| Crystal | Case | Theory | Remark | Internuclear separation at closest approach for E = 300 eV [Å] |
|---|---|---|---|---|
| neutral Hf atom interacting with a neutral Pb atom in vacuum | b = 0 trajectory on the lowest electronic state found, as a function of relative translational energy | scalar-relativistic MP2 | not checked against measurements | 1.024 |